First-principles data

amorphous In-Ga-Zn-O (In:Ga:Zn = 3:2:1), O atom (neighbours Ga at 1.86 Å (which has 4 O), In at 2.14 Å (5 O), In at 2.17 Å (5 O); 2.06 Å from the defect) at an O vacancy (charge +2; the missing O was bonded to 3 In; nearest metals In at 2.0 Å, In at 2.3 Å, In at 2.4 Å, Ga at 3.1 Å and Ga at 3.4 Å), convolved with a 1 eV broadening function, energies calibrated on the observed peak of ZnO by r²SCAN with half a core hole (remark: such values missed their lab check; a learned potential made the glass) => X-ray absorption onset E_onset at the O K edge (0.25 Mb criterion) 531.46 eV, normalized first moment of the O K-edge XAS spectrum over 528–548 eV 538.53 eV, oxygen K-edge absorption peak energy (1st of 4 peaks) 533.6 eV, energy of the 2nd of 4 peaks in the O K-edge XANES 535.8 eV, energy of the 3rd of 4 peaks in the O K-edge XAS spectrum 539.5 eV, O K-edge XAS peak position (4th of 4 peaks) 542.1 eV
O-site C with added H close to the a-SiO2/a-InGaZnO4 interface, 6.4 Å deep in a-InGaZnO4, measured from interface 2 by HISS (remark: one site in one model; includes a wider rearrangement of the stack; an unsure charge correction; its depth differs with its charge; not checked against measurements) => reaction energy of passivation with H2 as the atomic reservoir, E_F at midgap of amorphous InGaZnO4 (negative if exothermic) -2.08 eV